Simulation summary

Ta2Te (P-3m1), no spin / r2SCAN+rVV10 / density 12.25 g/cc / cohesive energy per atom 6.27 eV per atom / DOS at E_F 0.805 per eV per atom
rhombohedral TaNb₂VSe₈ (#160) / r2SCAN+rVV10 / density 6.62 g/cc / decomposition energy (negative if stable) 19 meV/atom / cohesive energy per atom 4.98 eV per atom / DOS at E_F 0.33 per eV per atom